Simulation summary

Ti3Ir2NiInAl2 (Amm2, No. 38) was studied in SevenNet-l3i5 (machine-learned potential), where its ΔEf equals -0.72 eV/atom.

Sr2ZrPdO6 (Fm-3m, No. 225) was studied in r2SCAN, where its mean atomic volume equals 13.0 Å³/atom.